Calculated properties

Nb<sub>3</sub>B<sub>3</sub>C(101) slab in Cmcm; r2SCAN+rVV10; surface energy 2.70 J m⁻²